Compound; Case; Functional; Remark; Effective coordination number (ECN) of Zr; Mean interatomic distance from Zr to its bonded neighbors [angstrom]; Effective coordination number (ECN) of O; Mean interatomic distance from O to its bonded neighbors [angstrom]
ZrO2, polar orthorhombic Pca21 structure, O sublattice 1.56% vacant with no charge compensation; (111) film at 0% biaxial strain, Zr32O63 cell; r2SCAN+rVV10; -; 6.6; 2.145; 3.4; 2.144
tetragonal (P42/nmc) ZrO2; clamped to the polar phase's (011) plane at +3% biaxial strain, in its own lowest orientation; r2SCAN+rVV10; the tetragonal cell is distorted, and is tetragonal only on average; 5.9; 2.129; 3.0; 2.130